{"compound": "orthorhombic Sr2GeO4", "space_group": "No. 70", "system": "(0 1 0)-oriented surface, 13.0 Å thick film", "method": "r2SCAN", "E_vac − E_VBM [eV]": 5.44}
{"compound": "orthorhombic In3P2Sb", "space_group": "No. 36", "system": "(1 1 0)-oriented surface, 8.4 Å thick film", "method": "LDA", "E_vac − E_VBM [eV]": 5.31}
{"compound": "monoclinic HgPb2Br4", "space_group": "No. 12", "system": "(0 0 1)-oriented surface, 7.2 Å thick film", "method": "HSE12s", "E_vac − E_VBM [eV]": 6.75}
{"compound": "orthorhombic Mg2MnSe3", "space_group": "No. 44", "system": "(1 0 0)-oriented surface, 8.4 Å thick film", "method": "r2SCAN", "remark": "not the ground state", "E_vac − E_VBM [eV]": 5.79}
{"compound": "monoclinic HfTeSe4", "space_group": "No. 10", "system": "free-standing 2D crystal, 1 monolayer", "method": "r2SCAN+D3(BJ)", "E_vac − E_VBM [eV]": 5.79}
{"compound": "rhombohedral In5N3P2", "space_group": "No. 160", "system": "(11-20)-oriented surface, 7.5 Å thick film", "method": "r2SCAN", "E_vac − E_VBM [eV]": 5.36}
{"compound": "triclinic ordered SnS0.5Se1.5", "space_group": "No. 2", "system": "free-standing 2D crystal, 1 monolayer", "method": "r2SCAN+D3(BJ)", "E_vac − E_VBM [eV]": 6.43}
{"compound": "LiTlCl4", "space_group": "C2/m", "system": "sheet, 3 layers", "method": "r2SCAN+D3(BJ)", "E_vac − E_VBM [eV]": 8.38}
{"compound": "monoclinic CdGa2SnO6", "space_group": "No. 15", "system": "(0 0 1)-oriented surface, 5.5 Å thick film", "method": "HSE06", "E_vac − E_VBM [eV]": 7.06}
{"compound": "rhombohedral CdGa4Sb4S", "space_group": "No. 160", "system": "(11-20)-oriented surface, 6.4 Å thick film", "method": "r2SCAN", "E_vac − E_VBM [eV]": 5.01}
{"compound": "HfSnS4", "system": "P incorporated on the S sublattice (P_{S}) (next to 1 Hf and 2 Sn) in a sheet, 12.5% P substitution", "method": "LDA", "remark": "doubtful", "E_vac − E_VBM [eV]": 6.47}
{"compound": "orthorhombic Pb4SnTe5", "space_group": "No. 71", "system": "(1 0 0)-oriented surface, 4.5 Å thick film", "method": "PBEsol", "E_vac − E_VBM [eV]": 4.53}
{"compound": "tetragonal EuAgSeF", "space_group": "No. 129", "system": "(1 0 1)-oriented surface, 11.1 Å thick film", "method": "HISS", "E_vac − E_VBM [eV]": 5.17}
{"compound": "tetragonal AgHg2BSe4", "space_group": "No. 82", "system": "(1 0 0)-oriented surface, 14.4 Å thick film", "method": "PBEsol", "E_vac − E_VBM [eV]": 5.43}
{"compound": "rhombohedral ordered Hg0.2Zn0.8Se0.4Te0.6", "space_group": "No. 160", "system": "(11-20)-oriented surface, 4.2 Å thick film", "method": "AM05", "E_vac − E_VBM [eV]": 5.44}
{"compound": "orthorhombic Sc2Te3", "space_group": "No. 71", "system": "(0 1 0)-oriented surface, 8.7 Å thick film", "method": "PBEsol", "E_vac − E_VBM [eV]": 5.03}
{"compound": "CrI3", "system": "sheet", "method": "BLYP", "E_vac − E_VBM [eV]": 5.65}
{"compound": "tetragonal CuGa2AsTe2", "space_group": "No. 119", "system": "(1 0 0)-oriented surface, 4.2 Å thick film", "method": "PBEsol", "E_vac − E_VBM [eV]": 4.17}
{"compound": "AuAlS2", "space_group": "P2/c", "system": "(010) surface, 3.5 Å film", "method": "r2SCAN", "E_vac − E_VBM [eV]": 5.53}
{"compound": "orthorhombic SnGe5", "space_group": "No. 36", "system": "(1 0 0)-oriented surface, slab thickness 12.3 Å, H-passivated", "method": "vdW-DF-C09", "E_vac − E_VBM [eV]": 4.32}
{"compound": "Th2S2SeH2", "system": "Ce incorporated on the Th sublattice (Ce_{Th}) in a sheet, 12.5% Ce substitution", "method": "PBEsol", "remark": "doubtful", "E_vac − E_VBM [eV]": 7.14}
{"compound": "trigonal ordered Na0.5Li0.5BeP", "space_group": "No. 164", "system": "(11-20)-oriented surface, 5.5 Å thick film", "method": "PBEsol", "E_vac − E_VBM [eV]": 4.68}
{"compound": "orthorhombic ordered In0.5Al0.5As0.5Sb0.5", "space_group": "No. 31", "system": "(1 1 0)-oriented surface, 3.7 Å thick film", "method": "LDA", "E_vac − E_VBM [eV]": 5.35}
{"compound": "SrWO4", "system": "thin (010)-oriented layer, thickness t ≈ 12 Å (ordered-cell indices)", "method": "LDA", "E_vac − E_VBM [eV]": 7.19}